Computed values

| compound | case | functional | mean static permittivity (at fixed strain) | lowest principal static permittivity (at fixed strain) | middle principal static permittivity (at fixed strain) | highest principal static permittivity (at fixed strain) |
|---|---|---|---|---|---|---|
| scandium and vanadium co-doped HfO₂, monoclinic P21/c polymorph, 6.25% and 6.25% of cation sites respectively | fully relaxed, single Hf₂₈Sc₂V₂O₆₄ SQS | HSE06 hybrid DFT | 19.4 | 14.7 | 20.3 | 23.0 |